Simulation summary

Calculations on the W_Ti defect in tetragonal strontium titanate (charge +1, spin 1/2, about C1 symmetry, nucleus: O with 1 W at 1.94 Å, 1 Ti at 2.01 Å and 2 Sr at 2.72 to 2.74 Å, 1.94 Å from the atom with the most spin) with r2SCAN on HSE06 geometries (remark: some of the distortion may be the host's own; in a test radical the isotropic part was over 25% off the all-electron value) yield an isotropic hyperfine interaction with the oxygen-17 nucleus of -0.01 MHz and an axial component of the ¹⁷O hyperfine tensor, (A∥ − A_iso)/2 of -2.46 MHz. Calculations on the ligand transfer F* + SiCl(CH3)3 → Cl* + SiF(CH3)3, which hands Cl to a top Al atom (originally bonded to 5 F) on α-AlF3(01-12), 5c site (1.92 nm² slab cell) with rev-vdW-DF2//r2SCAN+rVV10 (remark: not checked against measurements; the ligand ends on another atom) yield an E_rxn, isolated reactants to isolated products of -0.01 eV and an energy of the desorbed gaseous product relative to its adsorbed state of 0.91 eV. Calculations on HF attack on a GaF2(H2O)-OGa(OH)2(H2O) cluster representing Ga2O3 with Ga–O bond rupture in aqueous medium (3 extra explicit H2O, [etchant] = 1 M, incoming ligand coordinates to the metal first) with PBE0-D3(BJ)/SMD//B3LYP-D4 (remark: this method missed its lab check; the change with temperature is unreliable; the metal has fewer neighbors than in many solids, so may react far more easily than its film; the metal may hold too few waters; ωB97M-V's barriers on metals are below measured ones; forms with a further bridge, which can be much lower, were left out) yield a lg(k/s⁻¹) per bond from Eyring theory at 80 °C and c(etchant) = 1 mol/L of 8.6. Calculations on TiI4/H-covered γ-TiAl(110) (Al-terminated, 8.8 H/nm²) (slab cell with a surface area of 1.37 nm²) with rev-vdW-DF2 yield a net charge of the adsorbed species by Bader analysis of -1.53 e, a ΔΦ_ads of 0.82 eV and a highest harmonic vibrational frequency of the adsorbate of 187 1/cm. With rev-vdW-DF2, we obtain for 2L WSi2N4 (parallel, AbBcBbA BcCaCcB) (at 8 GPa vertical pressure, sites listed from the bottom up, capitals for anions) (remark: not checked against measurements) an interlayer gap Δz between the interfacial atomic planes of 2.578 Å, a dipole potential step (upper vacuum relative to lower vacuum) of 367.3 mV, an interlayer shear mode of rigid layers of 26.8 1/cm, a rigid-layer breathing mode frequency of 52.4 1/cm and a ΔV (electrostatic potential averaged over atomic sites, top layer − bottom layer) of 358.4 mV. Calculations on (Ca, Ti) co-doped layered hexagonal Al0.67Sc0.33N with 2.08% Ca and 2.08% Ti on the cation sites, layers held flat (zero stress, one Al30Sc16TiCaN48 special quasirandom structure (SQS)) with LDA (remark: not checked against measurements) yield an energy relative to the wurtzite-type (B4) structure of 23.4 meV per formula unit. With ωB97M-V/SMD//B3LYP-D4 with no outer waters and a literature proton hydration energy, we obtain for the aqueous equilibrium [LaCl2(H2O)7]⁺ ⇌ [LaCl2(OH)(H2O)4] + 2 H2O + H⁺ (remark: this method missed its lab check; the method's mean absolute error on like measurements is 4.1 log units) a pK_a at 25 °C of 11.3 and a standard Gibbs free energy of reaction at 25 °C of 64.5 kJ mol⁻¹. With ωB97M-V//ωB97X-D3(BJ), we obtain for the product adduct of the vapor-phase abstraction step CrO2Cl2 + CH3 → CrO2Cl + CH3Cl (doublet spin state) (remark: not checked against measurements) an enthalpy minus the summed enthalpies of the isolated reactants, all at 298 K of -179.1 kJ mol⁻¹. Calculations on one impact of a neutral 15 eV Ar atom on surface-chlorinated monoclinic HfO2(-111), Cl coverage 2.3 terminal + 6.9 bridging per nm² (incident along the normal, aimed at a point 0.1 Å from the highest Hf atom, on a line that passes 0.10 Å from Hf at the top and 1.27 Å from O 1.5 Å below the top, slab at 0 K) with RPBE molecular dynamics (remark: not checked against measurements; one trajectory, not a mean) yield a largest depth attained by Ar along the inward normal from the uppermost host atom (negative above it) of -1.76 Å and a maximum kinetic energy of any recoiling slab atom of 2.98 eV. With r2SCAN-D4/SMD//B3LYP-D4, we obtain for the aqueous cleavage of the Si-H bond of Si(OSiH3)2(SiH3)-H (a cluster model of silicon's native oxide) by OH⁻ with N(CH3)4⁺ (3 further explicit waters, etchant at 1 mol/L, its parts already together, associative path) (remark: this method missed its lab check; the change with temperature is unreliable) a log10 of the pseudo-first-order Eyring rate constant per bond in s⁻¹ at 80 °C and 1 mol/L preassociated etchant of 6.7. With HSE06, we obtain for Sc on La's site in hexagonal La2O3 (P-3m1) (charge +1, spin 1/2, about Cs symmetry, nucleus: La with 7 O at 2.33 to 2.71 Å, 5.25 Å from the atom with the most spin, mean of 2 alike) a site spin magnetisation (Voronoi-cell integration) of 0.000 electrons. With CCSD(T)//PBE0-D3(BJ), we obtain for the gas-phase reaction PtCl4 → PtCl3 + Cl (remark: not checked against measurements; a large T1 diagnostic; the program warned about an electronic state) a bond-breaking enthalpy at 298 K of 163.6 kJ mol⁻¹.